DFT results

Mg₂Ge₂AsP₃ (space group C2, No. 5); LAK (remark: doubtful: it includes the strain energy of another functional's geometry); ΔE_mix vs. I4̄2d MgGeP₂ and I4̄2d MgGeAs₂ 4.047 meV atom⁻¹